Computed values

LuNi2Ge2 (space group I4/mmm) by PET-OMat-S (machine-learned potential) → ΔE_f -0.64 eV per atom
In3GaP2As2 (space group R3m) by PBE+D3 (remark: doubtful: it includes the strain energy of another functional's geometry) → ΔE_f -0.26 eV per atom
TaNbCN (space group C2) by DFT (LDA) → ΔE_f -1.08 eV per atom
SrSbO3 (space group Pm-3m) by DFT-PBE → ΔE_f -1.90 eV per atom
Ta5NbC6 (space group P-3m1) by PET-MAD-S 1.6 (machine-learned potential) → ΔE_f -0.73 eV per atom
PbIn2O4 (space group Cc) by DFT-r2SCAN (remark: doubtful: it includes the strain energy of another functional's geometry) → ΔE_f -1.49 eV per atom
ScZn2Te3H (space group P-6m2) by DFT-PBEsol → ΔE_f -0.48 eV per atom
cubic hafnium oxide by DFT-r2SCAN → ΔE_f -3.85 eV per atom; vs measured: HfO2 (phase not stated): formation enthalpy -1094 kJ/mol
Sr2ZrTiO6 (space group P4mm) by SCAN (remark: doubtful: it includes the strain energy of another functional's geometry) → ΔE_f -3.57 eV per atom
Na3SrYSe4 (space group P-43m) by PET-OMat-S (machine-learned potential) → ΔE_f -1.28 eV per atom
Pb2HfZrO6 (space group P4/mmm) by DFT-PBEsol → ΔE_f -2.51 eV per atom
PtCu (space group P3m1) by DFT-PBE → ΔE_f -0.10 eV per atom